We ran CCSD(T)//ωB97X-D3(BJ) on gaseous Nb(OEt)2 (name: diethoxoniobium) (remark: not checked against measurements; spin-contaminated) and found that its vertical electron affinity is 0.51 eV.
We ran binary-encounter-Bethe (BEB) theory on G0W0 levels//ωB97X-D3(BJ) on gaseous SiH(SH) (name: hydrido(sulfanyl)silicon) (remark: this method missed its lab check) and found that its peak total electron-impact ionization cross section is 8.64 Å².